Q: What does r2SCAN give for Hf6TiN8 (Fm-3m)?
A: The net moment is 0.0 μB/atom.

Q: What does r2SCAN give for Bi2MgSe4 (Imma)?
A: The volume is 27 Å³/atom.

Q: What does r2SCAN+rVV10 give for NaHg2AlTe4 (I-42m)?
A: The density is 5.85 g/cm³ and the energy above competing phases is 28 meV/atom.

Task: estimate the r2SCAN result for Tl2Sr3Mn4O12 (C2/m).
Answer: net moment 0.0 μB/atom

Task: estimate the r2SCAN result for the TaNbBC (010) surface (Cmcm) (remark: on (010), O next to Ta, H to B and Ta).
Answer: barrier to splitting gaseous H2O in r2SCAN 0.27 eV, barrier to splitting adsorbed H2O in r2SCAN 0.90 eV, transition-state energy for splitting H2O in r2SCAN 0.27 eV and energy of H2O's fragments side by side in r2SCAN -0.48 eV

Task: estimate the HSE06 result for NaAg3O4 (Pm-3n).
Answer: theoretical band gap 0.0 eV

Q: What does optB86b-vdW give for MgZnTe2 (P3m1)?
A: The volume is 31 Å³/atom.

Q: What does r2SCAN give for LiSr7Ir16O48 (Cm)?
A: The bulk modulus is 94 GPa.